First-principles data

Q: What does rev-vdW-DF2 give for SiH₂I₂ on the Si-terminated (111) surface of C54-phase TiSi₂ (remark: a pose with a barely broken bond is lower; some starts fell apart, so it may be short-lived)?
A: The closest I(ads)–Ti(surf) contact is 3.19 Å, the maximum I–Si bond distance in the adsorbate is 2.51 Å and the Si–H bond distance in the adsorbate is 1.49 Å.